Computed values

Crystal & System & Functional & Remark & Result \\
\hline
surface reaction NiCl$_{2}$(ads) → NiCl(ads) + Cl(ads) on Ni/Si-terminated NiSi(111) initially covered with N(CH$_{3}$)$_{2}$ at 3.5 per nm² & periodic surface cell of 1.16 square nanometres & RPBE//rev-vdW-DF2 & this method puts whole depositions too far uphill; the layer rearranges into a higher form than its reference, and a lower one may exist; it may split as it lands & reaction energy E$_{rxn}$, non-interacting separate adsorbates -1.18 eV \\
a single Co adatom on two layers of pseudomorphic Pt on Ir(111) & - & RPBE & not checked against measurements; the added element's arrangement is assumed & hopping barrier along the easiest diffusion direction 0.163 eV \\